- Sr$_{2}$Pd$_{2}$In$_{3}$ (C2/m): PET-MAD-S 1.6 (machine-learned potential) ΔH$_{f}$ -0.69 eV per atom
- Ba$_{5}$SrTiO$_{8}$ (Immm): SevenNet-l3i5+D3(BJ) (machine-learned potential) volume per atom 19.9 Å³/atom
- Cd3HgS2Te2 (P3m1), (11-20) surface, 4.4 Å film: AM05 (remark: doubtful: it includes the strain energy of another functional's geometry) E$_{surf}$ 0.16 J/m2
- Na$_{2}$ZrTeO$_{6}$ (R$\bar{3}$): GGA-PBEsol (remark: without LO-TO splitting) highest Γ-point phonon frequency 838 cm⁻¹
- Zr$_{5}$Pb$_{3}$Se (P6$_{3}$/mcm), S$_\text{Se}$, substitution level 1/4: DFT-LDA DOS near E$_{F}$ (about ±0.4 eV) 0.553 states/eV per atom
- Nb$_{4}$WSi$_{3}$ (I4/mcm), (101) slab, t$_{film}$ = 11.2 Å: r²SCAN work function Φ 4.04 eV
- LuPO$_{4}$ (I4$_{1}$/a), (001) slab, t$_{film}$ = 11.0 Å: HSE electron affinity 1.74 eV
- Pd$_{6}$CuAl$_{2}$ (Fmmm): r2SCAN+D3(BJ)-ATM ΔH$_{f}$ -0.62 eV per atom
- ZrNbMoIr (F$\bar{4}$3m): HSE03 DOS near E$_{F}$ (about ±0.4 eV) 0.332 states/eV per atom
- Cd2STe (Pmn21): PBEsol+D3 (remark: doubtful: it includes the strain energy of another functional's geometry) ΔH$_{f}$ -0.47 eV per atom
- NiAs-type TiSe (P6$_{3}$/mmc), Mg$_\text{Ti}$, substitution level 1/18: GGA-PBEsol substitution energy E$_{sub}$ 1.13 eV
- L12 VIr$_{3}$, Au$_\text{V}$, substitution level 1/8: SOGGA DOS near E$_{F}$ (about ±0.4 eV) 0.700 states/eV per atom
- Ti$_{4}$Mo$_{3}$ (Cm): r²SCAN volume per atom 16.2 Å³/atom
- YB$_{2}$C (Pbam), (010) slab, t$_{film}$ = 6.8 Å: optB86b-vdW work function Φ 3.51 eV
- Sc$_{2}$Rh$_{4}$Pt$_{2}$B (I4/mmm), (101) slab, t$_{film}$ = 18.4 Å: HISS (remark: doubtful: it includes the strain energy of another functional's geometry) E$_{surf}$ 2.27 J/m2
- MgLa$_{2}$Y (I$\bar{4}$m2), (100) slab, t$_{film}$ = 7.4 Å: HISS work function Φ 2.93 eV
- La$_{4}$BiAsSe$_{2}$ (P2/m), v$_\text{Se}^{×}$ (site 1 of 2), simulation box of 32 atoms: r²SCAN DOS near E$_{F}$ (about ±0.4 eV) 0.508 states/eV per atom
- La$_{2}$PdCu$_{3}$As$_{4}$ (P$\bar{4}$m2), Y$_\text{La}$, substitution level 1/8: HSE substitution energy E$_{sub}$ 0.71 eV
- Ca$_{5}$PdAg$_{4}$ (P4/mmm), (101) slab, t$_{film}$ = 7.1 Å: r2SCAN+D3(BJ) (remark: doubtful: it includes the strain energy of another functional's geometry) E$_{surf}$ 0.93 J/m2
- Bi$_{2}$AsS$_{2}$ (C2/m): r²SCAN calculated largest energy gap near the Fermi level 0.529 eV, calculated E$_{LUMO}$ − E$_{HOMO}$ 0.529 eV
- BaAu$_{3}$Bi$_{3}$ (P6$_{3}$/m): HSE (remark: doubtful: it includes the strain energy of another functional's geometry) ΔH$_{f}$ -0.38 eV per atom
- CdZn$_{4}$Te$_{5}$ (I$\bar{4}$), (100) slab, t$_{film}$ = 4.9 Å: r²SCAN E$_{surf}$ 0.46 J/m2
- BaMgZn$_{2}$Al$_{2}$ (P$\bar{3}$m1), In$_\text{Zn}$, substitution level 1/8: AM05 DOS near E$_{F}$ (about ±0.4 eV) 0.459 states/eV per atom
- La3Rh4Ga2 (C2/m), neutral Rh vacancy (next to 3 Ga, 4 La and 3 Rh), 27-atom cell, from the pure elements: r2SCAN+SOC (remark: doubtful: it includes the strain energy of another functional's geometry) formation energy E$_{f}$ 1.26 eV